DFT results

Formula	System	Functional	Remark	Thermochemical threshold energy at 0 K [eV]
gas-phase dissociative ionization e⁻ + Rh(acac)3 → Rh(acac)2⁺ + acac + 2 e⁻	acac: acetylacetonato	PBE0-D3(BJ)//ωB97X-D3(BJ)	not checked against measurements; a ground state's spin is unsure	10.20
gas-phase ion-pair formation e⁻ + Mo(MeCp)2 → Mo(MeCp)⁺ + MeCp⁻ + e⁻	-	ωB97M-V//ωB97X-D3(BJ)	not checked against measurements	9.44
e + AsClBr → Cl + AsBr+ + 2e (dissociative ionization, gas phase)	-	r2SCAN-D4//ωB97X-D3(BJ)	not checked against measurements	12.03
gas-phase EI fragmentation SnO(OH)2 + e⁻ → [SnO(OH)]⁺ (rearrangement ion) + OH + 2e⁻	-	ωB97M-V//ωB97X-D3(BJ)	not checked against measurements	11.58
the gas-phase dissociative electron attachment e⁻ + Ir(Me-amd)2 → Ir(Me-amd)⁻ (rearranged) + Me-amd	Me-amd: N,N'-dimethylacetamidinato	r2SCAN-D4//ωB97X-D3(BJ)	not checked against measurements; includes a large, rough spin-orbit shift	4.12
electron-attachment-induced PH3 loss from gas-phase Pt(CO)2(PH3) giving Pt(CO)2⁻	-	ωB97M-V//ωB97X-D3(BJ)	not checked against measurements	0.07
gas-phase EI fragmentation pathway AsH(NH2) + e⁻ → [AsH]⁺ + NH2 + 2e⁻	-	r2SCAN-D4//ωB97X-D3(BJ)	not checked against measurements	12.45
gas-phase dissociative attachment (e + BF2(OH) → OH⁻ + BF2)	-	PBE0-D3(BJ)//ωB97X-D3(BJ)	not checked against measurements	4.69
gas-phase dissociative ionization e⁻ + AsMe2(iPr) → AsMe(iPr)⁺ + CH3 + 2 e⁻	-	ωB97M-V//ωB97X-D3(BJ)	not checked against measurements	10.10
gas-phase dissociative ionization e⁻ + nPrNH2 → nPr⁺ (rearranged) + NH2 + 2 e⁻	parent molecule: propylamine	PBE0-D3(BJ)//ωB97X-D3(BJ)	-	10.70
the gas-phase ion-pair formation e⁻ + MnO3Cl → MnO2Cl⁺ + O⁻ + e⁻	-	r2SCAN-D4//ωB97X-D3(BJ)	not checked against measurements; the double hybrid and the other functionals disagree	13.08
the gas-phase dissociative electron attachment e⁻ + XeF3 → XeF2 + F⁻	-	B2GP-PLYP-D3(BJ)//ωB97X-D3(BJ)	not checked against measurements	-3.37
gas-phase dissociative ionization e⁻ + Me2C=CH2 → CH3CCH2⁺ + CH3 + 2 e⁻	parent molecule: isobutene	ωB97M-V//ωB97X-D3(BJ)	-	11.57
gas-phase EI fragmentation pathway Ti(CF3)Cl3 + e⁻ → [TiCl3]⁺ + CF3 + 2e⁻	-	r2SCAN-D4//ωB97X-D3(BJ)	not checked against measurements	10.78
gas-phase dissociative electron attachment e⁻ + SiMe(OH)3 → SiMe(OH)2 + OH⁻	-	r2SCAN-D4//ωB97X-D3(BJ)	not checked against measurements	3.95
gas-phase dissociative attachment (e + IrO2(OH)2 → OH⁻ + IrO2(OH))	-	CCSD(T)//ωB97X-D3(BJ)	not checked against measurements; some of this molecule's thresholds have a large triples correction	-0.32
the gas-phase dissociative electron attachment e⁻ + EtPO3H2 → CH3CHP(O)(OH)2 + H⁻	parent molecule: ethylphosphonic acid	B2GP-PLYP-D3(BJ)//ωB97X-D3(BJ)	not checked against measurements	3.62
gas-phase electron-impact dissociative ionization GeO2 + e⁻ → O⁺ + GeO + 2e⁻	-	CCSD(T)//ωB97X-D3(BJ)	not checked against measurements	16.48
gas-phase dissociative ionization e⁻ + InH2(NEtMe) → InH2⁺ + NEtMe + 2 e⁻	-	PBE0-D3(BJ)//ωB97X-D3(BJ)	not checked against measurements	9.24
gas-phase dissociative electron attachment e⁻ + Sn(OEt) → Sn⁻ + OEt	-	CCSD(T)//ωB97X-D3(BJ)	not checked against measurements; a structure keeps a stray imaginary mode	1.95
gas-phase dissociative ionization e⁻ + TiCl4(NMe3) → TiCl3(NMe3) + Cl⁺ + 2 e⁻	-	PBE0-D3(BJ)//ωB97X-D3(BJ)	not checked against measurements	15.94
dissociative attachment process e + MoOF3 → F⁻ + MoOF2 in the gas phase	-	CCSD(T)//ωB97X-D3(BJ)	not checked against measurements; some of this molecule's thresholds have a large triples correction	1.26
the gas-phase dissociative electron attachment e⁻ + TaCl4(NEt2) → TaCl4 + NEt2⁻	-	ωB97M-V//ωB97X-D3(BJ)	not checked against measurements	2.55
dissociative attachment process e + SbO2F → O⁻ + SbOF in the gas phase	-	ωB97M-V//ωB97X-D3(BJ)	not checked against measurements	0.45